CaC2 (calcium carbide) in I4/mmm, #139, P = 5 GPa
functional: GGA-PBE
mean electron effective mass: 0.43 electron masses

3C-SiC in F-43m, -3.6% biaxial strain in the (001) plane
functional: LDA
mean electron effective mass: 0.29 electron masses
lab value: unstrained SiC (zincblende, F-43m): electron mass = 0.31 m_e